Simulation summary

When the B-O pair (B_Si–O_i) in 4H-SiC (4H polytype, charge 0, spin 1/2, on the hexagonal site of Si, about C1 symmetry, nucleus: C with 3 Si at 1.82 to 1.86 Å, with the most spin) is calculated with HSE06, the principal ¹³C hyperfine coupling constant of smallest magnitude is 26.0 MHz, the ¹³C hyperfine principal value A_2 (intermediate in magnitude) is 26.4 MHz, the principal ¹³C hyperfine coupling constant of largest magnitude is 216 MHz and the core-polarization contribution to the ¹³C isotropic hyperfine coupling constant is -73.0 MHz.
When one W atom adsorbed on bare NiSi(010) (Pnma, b < a and b < c) is calculated with rev-vdW-DF2 (remark: the same calculation in r2SCAN+rVV10 missed its lab check on metal adatoms; the thin slab distorts; the surface is metastable, as it has a lower form), the atomic adsorption energy with respect to the isolated atom (negative means binding) is -7.312 eV.
When an O atom (bonded to 1 Al at 1.75 Å and 2 Hf at 2.01 to 2.56 Å; 3.1 Å from the defect's centre; 1.3 Å into the amorphous Al2O3 from the interface) at an O vacancy (charge 0; 0.5 Å into the amorphous Al2O3 from the interface) in a stack of HfO2 on Al2O3 (both amorphous) is calculated with r2SCAN ΔSCF on HSE06 geometries (remark: atoms' shifts narrowly missed their lab check; one small model of the interface; the band offset between the layers probably has the wrong sign), the ΔE_B(O 1s) referenced to the average line position inside the a-HfO2 layer without the defect is 0.09 eV.
When a Hg dopant on a Si site (HgSi) in α-quartz SiO2 (space group P3221, #154) (total magnetic moment 0 μB for q = 0 and 1 μB for q = -1, metastable configuration at q = 0) is calculated with HISS (remark: a lower electronic state was found; one vibration describes it poorly; such barriers missed their lab check, and real ones can be far lower), the height of the crossing point above the initial-state minimum in the configuration coordinate diagram, hole capture at q = -1 is 1.25 eV and the nonradiative hole capture barrier in the Marcus approximation, charge state -1 before capture is 0.37 eV.
When the gas-phase dissociative electron attachment e⁻ + Bi(NMe2)3 → Bi(NMe2)2 + NMe2⁻ is calculated with ωB97M-V//ωB97X-D3(BJ) (remark: not checked against measurements), the thermochemical threshold at 0 K is 1.46 eV.
When CF3C2H4SH adsorbed on clean W(110) (lateral cell area: 1.13 nm²) is calculated with rev-vdW-DF2//r2SCAN+rVV10 (remark: this method missed its lab check on desorption), the non-dissociative adsorption energy (negative if bound) is -1.72 eV.
We ran HSE06 on r2SCAN geometries on a Ga atom (bonded to 4 O; 3.99 Å from the defect) at an O vacancy (charge 0; the missing O was bonded to 2 Ga and 1 Zn; nearest metals Zn at 1.4 Å, Ga at 1.7 Å, Ga at 2.8 Å, Ga at 3.6 Å and In at 3.7 Å) in low-density a-InGaZnO4 model with ρ = 5.24 g·cm⁻³ (remark: such values missed their lab check; a learned potential made the glass) and found that its ⁷¹Ga quadrupolar coupling constant C_Q is -12.6 MHz.
When gaseous TiMe2 (name: dimethyltitanium) is calculated with ωB97M-V without VV10//ωB97X-D3(BJ), the dipole moment is 2.20 D.
We ran ωB97X-D3(BJ) on gaseous ZnMe(GeH3)⁻ (doublet, anion of: (germyl)(methyl)zinc) and found that its Zn–C interatomic distance is 2.033 Å, its Zn–Ge interatomic distance is 2.490 Å and its bond angle ∠(C–Zn–Ge) is 125 degrees.
We ran HSE06 + Boltzmann transport with a constant mean free path on orthorhombic V3PN (space group Cmcm, #63) (structure optimized with r2SCAN, axes chosen so that b > c > a) (remark: not checked against measurements) and found that its orbital MR (B ⊥ I, Bλ = 100 T nm, three-axis average) is 0.98 %, its orbital MR (B ⊥ I, Bλ = 1000 T nm, three-axis average) is 32 %, its longitudinal orbital MR ratio [ρ(B) − ρ(0)]/ρ(0) at Bℓ = 100 T nm, three-axis mean is 0.31 % and its longitudinal orbital MR ratio [ρ(B) − ρ(0)]/ρ(0) at Bℓ = 1000 T nm, three-axis mean is 8.0 %.
We ran r2SCAN on a Sb dopant on a N site (SbN) in β-Si3N4 (space group P63/m, #176) (3-coordinate N site, mean N–Si bond length 1.74 Å, spin-only moments 1 μB (charge +1) and 0 μB (charge 0)) (remark: it has rearranged away from the named sites; one charge is never the lowest (negative U)) and found that its generalized coordinate change ΔQ, charge states +1/0 is 2.45 amu^½ Å and its maximum displacement of any atom between the q = +1 and q = 0 geometries is 0.35 Å.
When the reaction Si(CH3)(OC(CH3)(CHC(CH3)(O)))* → SiOC(CH3)(CHC(CH3)(O))* + CH3* on Ir(111) is calculated with harmonic transition-state theory on optB88-vdW//rev-vdW-DF2 (remark: the same calculation in rev-vdW-DF2 missed its lab check on barriers), the decadic logarithm of the forward rate coefficient in s⁻¹ at 200 °C is 0.8, the decadic logarithm of the forward rate coefficient in s⁻¹ at 300 °C is 2.8, the decadic logarithm of the forward rate coefficient in s⁻¹ at 400 °C is 4.3 and the log10 of the reverse rate coefficient in s⁻¹ per surface site at 300 °C, for unit coverages of the reacting species is 8.5.
We ran r2SCAN+rVV10 with HSE06 band edges on interstitial F in As2Se3 (space group C2/m) (with the pure elements as reservoirs) (remark: a lower state may be missing; not checked against measurements) and found that its formation energy with the Fermi level at midgap is -1.85 eV and its most stable charge state with the Fermi level at midgap is -1 e.
When an O atom (bonded to 1 In and 3 Zn; 3.32 Å from the defect) at interstitial H (charge -1; as a hydroxyl; nearest metals In at 2.6 Å, Zn at 2.7 Å, In at 2.8 Å, Zn at 2.8 Å and Zn at 2.9 Å) in amorphous In-Zn-O with In:Zn = 1:2 is calculated with LAK on r2SCAN geometries (remark: such values missed their lab check; a learned potential made the glass; metals trap two of the electrons, and in HSE06 such forms are almost never as stable as charge +1; includes a lasting rearrangement of the glass), the NQCC C_Q for ¹⁷O is -3.51 MHz.
When the reaction MoCp2H2 → MoH(C5H5)2* + H* (MoCp2H2 = bis(cyclopentadienyl)dihydridomolybdenum) at a full inhibitor layer of bis(dimethylamino)dimethylsilane (bound by SiMe2(NMe2)2 → SiC6H17N2* + ½ H2; 2.0 per nm²) on bare Mo(110) (1.54 nm² cell) is calculated with r2SCAN+rVV10 (remark: not checked against measurements; other bonds change too; the inhibitors move aside, over an unknown barrier), the reaction energy to the adsorbed products, relative to the separated reactants is -1.47 eV.
We ran HSE06 on interstitial H near the interface of SiO2 on Si(111) (9.0 Å into the Si from interface 2, bonded to 2 Si at charge +1, bonded to 1 Si at charge -1) (remark: one site in one model; this method missed its lab check) and found that its effective correlation energy U_eff at charge state 0 is -0.34 eV.
When an O atom (bonded to 2 In and 1 Ga; 3.67 Å from the defect) at interstitial H (charge +1; as a hydroxyl; nearest metals In at 2.3 Å, Zn at 2.5 Å, In at 2.6 Å, Zn at 3.0 Å and In at 3.1 Å) in amorphous In-Ga-Zn oxide (In:Ga:Zn = 2:1:3) is calculated with HSE06 on r2SCAN geometries (remark: such values missed their lab check; a learned potential made the glass), the NQCC C_Q for ¹⁷O is 5.65 MHz.
When vacant O site in freestanding monolayer SnO is calculated with dielectric-dependent range-separated hybrid r2SCAN (remark: an unsure charge correction; such values missed their lab check), the ε(1+/2+) − E_v is 2.12 eV, the E_c − ε(1+/2+) is 3.50 eV and the (+2/+1) charge transition level relative to the vacuum level is -4.93 eV.
When an In atom (bonded to 6 O; 2.57 Å from the defect) at interstitial H (charge +1; as a hydroxyl; nearest metals Zn at 2.3 Å, In at 2.6 Å, In at 2.6 Å, Zn at 2.6 Å and In at 2.9 Å) in amorphous In-Zn-O with In:Zn = 2:1 is calculated with HSE06 on r2SCAN geometries (remark: such values missed their lab check, which had only other elements; a learned potential made the glass), the C_Q(¹¹⁵In) is -307 MHz.
When a neutral Nb atom interacting with a neutral Rh atom in vacuum (for the lowest-energy unrestricted determinant found) is calculated with scalar-relativistic MP2 (remark: less sure, as one determinant describes the pair poorly; unlike r2SCAN's), the difference between the numbers of majority- and minority-spin electrons at 2 Å is 0.00.
When orthorhombic Ca3Al2Si2 (space group Immm, #71) (r2SCAN-optimized geometry with lattice parameters a < b < c) is calculated with LAK, the ballistic-limit conductance per cross-sectional area, current crossing the (001) plane is 0.0591 ×10¹⁵ S/m², the ballistic-limit conductance per cross-sectional area, current crossing the (100) plane is 0.263 ×10¹⁵ S/m², the ballistic-limit conductance per cross-sectional area, current crossing the (010) plane is 0.220 ×10¹⁵ S/m², the ballistic-limit conductance per cross-sectional area, current crossing the (110) plane is 0.254 ×10¹⁵ S/m², the ballistic-limit conductance per cross-sectional area, current crossing the (101) plane is 0.257 ×10¹⁵ S/m² and the ballistic-limit conductance per cross-sectional area, current crossing the (011) plane is 0.216 ×10¹⁵ S/m².
When an O atom (bonded to 3 Ga; to 4 Ga without the defect; 2.17 Å from the defect) at an O vacancy (charge 0; the missing O was bonded to 3 Ga; nearest metals Ga at 1.5 Å, Ga at 1.6 Å, Ga at 2.2 Å, Ga at 3.4 Å and Ga at 3.5 Å) in Ga2O3 in the amorphous state is calculated with HSE06 on r2SCAN geometries (remark: such values missed their lab check; a learned potential made the glass), the NQCC C_Q for ¹⁷O is 5.51 MHz.
We ran rev-vdW-DF2 with spin-orbit coupling on a 5-layer stack of MoS2 in AbA BcB CaC AbA CaC stacking (sites lettered from the bottom, anions in capitals) (remark: not checked against measurements) and found that its atom-averaged electrostatic potential of layer 2 minus that of layer 1 (counting from the bottom) is -52.8 mV, its atom-averaged electrostatic potential of layer 3 minus that of layer 2 (counting from the bottom) is -63.0 mV, its atom-averaged electrostatic potential of layer 4 minus that of layer 3 (counting from the bottom) is -61.4 mV and its atom-averaged electrostatic potential of layer 5 minus that of layer 4 (counting from the bottom) is 51.1 mV.
When OH adsorbed on TiN(111), with a full layer of O in the places of the next N, and H on one O in three (coverage 1.08 per nm², intact) is calculated with RPA@PBEsol//r2SCAN+rVV10 (remark: not checked against measurements; an idealized termination; at best metastable, as a reacted form is lower in r2SCAN+rVV10; a bond of the surface opens), the adsorption energy E_ads (negative = exothermic) is -2.55 eV.
When an O vacancy near the interface of orthorhombic Hf0.5Zr0.5O2(100) on amorphous SiO2 (within a-SiO2, 5.8 Å beyond interface 2, first shell of 2 Si) is calculated with HSE06 (remark: one site in one model; this method missed its lab check), the effective correlation energy U_eff at charge state +1 is -0.38 eV.
When wurtzite Al0.75Sc0.25N doped with 8.33% Ga on the cation sites ((0001) epitaxial film, biaxial strain of -2%, alloy modelled by one Al32Sc12Ga4N48 SQS, spatially uniform P reversal passing through hexagonal BN-like layers) is calculated with r2SCAN+rVV10 (remark: not checked against measurements), the ferroelectric switching energy barrier is 463.5 meV per formula unit and the energy of the switched state relative to the initial state, with the dopant sites unchanged is 5.6 meV per formula unit.
We ran PBEsol on r2SCAN geometries on an Mg-atom interstitial in amorphous SiCN:H film material with hydrogen concentration of 39 at.% (q = 0, average of the lowest-energy sites of the cells) (remark: not checked against measurements; the glass is a bond-switching model) and found that its E_sol vs. bulk Mg is 0.08 eV and its formation energy with μ_Mg set to the energy of an isolated Mg atom is -1.63 eV.
When the Ag interstitial (Ag_i) in monoclinic HfO2 (in the lowest-energy configuration along its migration path) is calculated with PBEsol (remark: a rival form or path lies close; not checked against measurements), the relaxation volume for q = +1, E_F at the VBM is 11.0 Å³ and the relaxation volume in charge state +1 with the Fermi level at the conduction band minimum is 12.5 Å³.
When aqueous-phase Ge-O bond scission by HF in the SiGe oxide model cluster Ge(OH)2F-OSiH3 (extra explicit waters: 3, etchant: 1 M, mechanism: associative) is calculated with LC-ωPBE-D3(BJ)/SMD//B3LYP-D4 (remark: this method missed its lab check), the Gibbs free energy change from the separated reactants to the fourth intermediate (an adduct) at 25 °C is 32.4 kJ mol⁻¹, the ΔG(TS5, Ge-O breaking) at 25 °C relative to separated reactants is 35.6 kJ mol⁻¹ and the ΔG(separated reactants → product complex) at 25 °C is 16.4 kJ mol⁻¹.
We ran ωB97M-V//ωB97X-D3(BJ) on Br⁺ fragment ion production via e⁻ + IrBr2 → IrBr + Br⁺ + 2e⁻ in the gas phase (remark: not checked against measurements; includes a large, rough spin-orbit shift) and found that its thermochemical threshold at 0 K is 14.98 eV.
When chlorine interstitial (Cl_i) in amorphous Ga-Zn oxide with Ga:Zn = 5:1 (at a site where it rests at charge -1 as a chloride ion, with Cl bonded to Zn at 2.26 Å, Ga at 2.49 Å, Zn at 2.76 Å, Fermi level at the conduction band minimum, against ½Cl2) is calculated with HSE06 (relaxed in HSE06) (remark: a learned potential made the glass; not checked against measurements; one site in one model), the E^f (q = -1) is -1.13 eV.
We ran HSE06-D3(BJ)//r2SCAN+rVV10 on the reaction Al(OCH3)3* → Al vacancy + Al(OCH3)3(g) at a top Al atom (originally bonded to 4 F and 2 O) on amorphous AlOF (in a rebuilt form of the surface, 1.39 nm² cell) (remark: not checked against measurements; one site of one small amorphous model) and found that its energy required for desorption of the etch product is 6.36 eV.